First-principles data

r2SCAN with HSE06's shift run on amorphous As7Te54Se39 (remark: a learned potential made the glass) finished: optical constant n at 1550 nm = 4.172
r2SCAN run on (SiO2)0.653(Al2O3)0.273(La2O3)0.074 glass (remark: a learned potential made the glass) finished: ΔE_form = -3.094 eV/atom
a learned potential run on (SiO2)0.592(La2O3)0.254(Al2O3)0.155 glass finished: mass density = 4.058 g/cm^3, number density of atoms = 69.63 atoms/nm³, average cation coordination = 5.209
r2SCAN with HSE06's shift run on Ge30Si5Te20S45 glass (remark: a learned potential made the glass; this method failed a lab check: Tauc gap, between like materials) finished: computed Tauc gap = 0.780 eV
r2SCAN with HSE06's shift run on Sn6Ge43Sb20S31 glass (remark: a learned potential made the glass) finished: optical constant n at 1550 nm = 4.570
r2SCAN+rVV10 run on Si25C67N8 glass (at.%, ρ = 2.118 g/cm³) (remark: a learned potential made the glass) finished: Young's modulus E = 162 GPa, mean coordination number ⟨r⟩ = 3.24, average bond length = 1.683 Å, per-atom formation energy = 0.363 eV/atom, calculated pressure = -3.1 GPa
r2SCAN run on amorphous Sb35Ge10Se33Te22 (remark: a learned potential made the glass) finished: static relative permittivity = 30.9
r2SCAN with HSE06's shift run on Si0.63B0.23Al0.14O0.607N0.805 glass (remark: a learned potential made the glass) finished: computed Tauc gap = 4.93 eV, optical constant n at 633 nm = 1.778
r2SCAN with HSE06's shift run on (Bi2O3)0.558(Al2O3)0.212(ZnO)0.23 glass (remark: a learned potential made the glass) finished: computed Tauc gap = 3.28 eV, optical constant n at 633 nm = 2.271
r2SCAN with HSE06's shift run on (Bi2O3)0.328(Nb2O5)0.234(TiO2)0.438 glass (remark: a learned potential made the glass) finished: computed Tauc gap = 3.85 eV, optical constant n at 633 nm = 2.348
r2SCAN+rVV10 run on amorphous H50Si33N17 at 2.175 g/cm³ (remark: a learned potential made the glass) finished: Young's modulus E = 81.2 GPa, average bond length = 1.861 Å, per-atom formation energy = -0.249 eV/atom, calculated pressure = 8.4 GPa
r2SCAN with HSE06's shift run on Ge49Te27Se24 glass (remark: a learned potential made the glass) finished: optical constant n at 1550 nm = 4.326
r2SCAN run on Si0.88Zr0.12O0.878N0.748 glass (remark: a learned potential made the glass) finished: static relative permittivity = 8.39
r2SCAN with HSE06's shift run on Sb60Te19S21 glass (remark: a learned potential made the glass; this method failed a lab check: Tauc gap, between like materials) finished: computed Tauc gap = 0.452 eV
r2SCAN with HSE06's shift run on Al0.5Si0.5O0.968N0.521 glass (remark: a learned potential made the glass) finished: computed Tauc gap = 5.23 eV, optical constant n at 633 nm = 1.762
r2SCAN with HSE06's shift run on (ZrO2)0.71(Bi2O3)0.183(HfO2)0.107 glass (remark: a learned potential made the glass) finished: computed Tauc gap = 3.71 eV, optical constant n at 633 nm = 2.290
r2SCAN+rVV10 run on Ge30As33Te37 glass (remark: a learned potential made the glass) finished: mass density = 5.297 g/cm^3, Young's modulus E = 27.9 GPa, mean coordination number ⟨r⟩ = 2.94, average bond length = 2.588 Å, per-atom formation energy = 0.0859 eV/atom
r2SCAN with HSE06's shift run on amorphous Sb57Ge10Se28S5 (remark: a learned potential made the glass) finished: optical constant n at 1550 nm = 4.859
r2SCAN run on glassy Fe55Cu7Zr7B31 (remark: a learned potential made the glass) finished: mass density = 7.112 g/cm^3, mean coordination number ⟨r⟩ = 11.7, average bond length = 2.449 Å, per-atom formation energy = -0.0539 eV/atom
r2SCAN run on Hf0.71Zr0.2Y0.09O0.782N0.782 glass (remark: a learned potential made the glass) finished: static relative permittivity = 26.2
HSE06 run on amorphous Ge16Se43.7Te40.3 (remark: a learned potential made the glass) finished: computed energy gap excluding band tails = 1.69 eV
r2SCAN with HSE06's shift run on (SiO2)0.61(CaO)0.193(Al2O3)0.07(GeO2)0.128 glass (remark: a learned potential made the glass) finished: computed Tauc gap = 5.94 eV, optical constant n at 633 nm = 1.566
r2SCAN run on P5Se68S27 glass (remark: a learned potential made the glass) finished: static relative permittivity = 6.98
r2SCAN+rVV10 run on Ge35Te15S50 glass (remark: a learned potential made the glass) finished: mass density = 3.521 g/cm^3, Young's modulus E = 20.5 GPa, mean coordination number ⟨r⟩ = 2.69, average bond length = 2.334 Å, per-atom formation energy = -0.202 eV/atom
r2SCAN+rVV10 run on Si20C65N15 glass (at.%, ρ = 3.135 g/cm³) (remark: a learned potential made the glass) finished: Young's modulus E = 403 GPa, mean coordination number ⟨r⟩ = 3.56, average bond length = 1.627 Å, per-atom formation energy = 0.199 eV/atom, calculated pressure = 14 GPa
r2SCAN with HSE06's shift run on amorphous Si51B49 oxide (remark: a learned potential made the glass) finished: computed Tauc gap = 8.12 eV, optical constant n at 633 nm = 1.459
r2SCAN+rVV10 run on amorphous Sn51Ge29W20 oxide (remark: a learned potential made the glass) finished: mass density = 5.782 g/cm^3, Young's modulus E = 79.1 GPa, average cation CN = 5.24, average bond length = 1.951 Å, per-atom formation energy = -1.81 eV/atom
r2SCAN with HSE06's shift run on Ge50Si20Se30 glass (at.%) (remark: a learned potential made the glass; this method failed a lab check: Tauc gap, between like materials) finished: computed Tauc gap = 0.881 eV
HSE06 run on amorphous Si41La30Al29 oxide (remark: a learned potential made the glass) finished: computed bandgap energy with band tails included = 5.63 eV
r2SCAN with HSE06's shift run on Ge23Si17Se60 glass (remark: a learned potential made the glass; this method failed a lab check: Tauc gap, between like materials) finished: computed Tauc gap = 1.63 eV
r2SCAN run on amorphous Al59Si41 oxynitride with 45% N (remark: a learned potential made the glass) finished: static relative permittivity = 8.84
r2SCAN with HSE06's shift run on (La2O3)0.538(TiO2)0.277(ZrO2)0.185 glass (remark: a learned potential made the glass) finished: computed Tauc gap = 4.63 eV, optical constant n at 633 nm = 2.115